Crystal  Space group  Theory  Remark  net magnetization [μB per atom]  experiment
Ge2SbAs3  Pmc2_1  r²SCAN+rVV10  -  0.00  -
GaSbS  Pbam  r²SCAN+rVV10  -  0.00  -
BaPd  Pm-3m  r2SCAN  -  0.00  -
Au3NbTe4  Fmm2  r²SCAN+rVV10  -  0.00  -
HfTaN3  Pnma  HSE06+D3  -  0.00  -
Al2WCN2  R3m  r2SCAN  -  0.00  -
Fe3Ni2  I4/mmm  r2SCAN  the magnetic order is undecided  1.94  Fe0.6Ni0.4 (alloy, Fm-3m): saturation moment per atom 1.82 μB
Tl2Mo4O13  P6_3  r²SCAN+U  -  0.00  -
AlGe8Sb  Pmn2_1  r²SCAN+rVV10  -  0.00  -
Hf3Co2Cu2Bi4  P-4m2  r2SCAN  -  0.00  -
Mg4SiN4  P2_1/m  r2SCAN  -  0.00  -
Rb3KPt3Si12P8  Pm-3n  r2SCAN  -  0.00  -
ScCuGe  P-62m  r2SCAN  -  0.00  -
ZnSiS3  C222_1  r²SCAN+rVV10  -  0.00  -
CsInWO4BrCl  Cmce  HSE06  -  0.00  -
CaSi2  P6_3/mmc  HSE06+D3  -  0.00  -